First-principles data

Crystal  Space group  Case  Functional  Remark  Result
monoclinic HfO2  P21/c  N on O's site next to interstitial Cu, charge +2, on the O site with 3 Hf at 2.04 to 2.14 Å  r²SCAN  such values missed their lab check  initial-state O 1s binding-energy shift from the perfect crystal (mean over 2 atoms 2.1 Å from the defect's centre) 1.60 eV; initial-state O 1s binding-energy shift from the perfect crystal (one atom 2.7 Å from the defect's centre, the lower in value of 2 sorts there) 0.37 eV; initial-state O 1s binding-energy shift from the perfect crystal (one atom 2.7 Å from the defect's centre, the higher in value of 2 sorts there) 0.46 eV; initial-state O 1s binding-energy shift from the perfect crystal (one atom 2.8 Å from the defect's centre) 1.34 eV; initial-state O 1s binding-energy shift from the perfect crystal (one atom 2.9 Å from the defect's centre) 0.44 eV; initial-state O 1s binding-energy shift from the perfect crystal (mean over 2 atoms 3.0 Å from the defect's centre) 0.36 eV
hexagonal lanthanum oxide  P-3m1  Y–O complex (Y_La–O_i), charge +2, on the O site with 4 La at 2.37 to 2.45 Å  r²SCAN  such values missed their lab check  initial-state O 1s binding-energy shift from the perfect crystal (mean over 2 atoms 3.8 Å from the defect's centre) 0.30 eV; initial-state O 1s binding-energy shift from the perfect crystal (mean over 2 atoms 5.3 Å from the defect's centre) 0.36 eV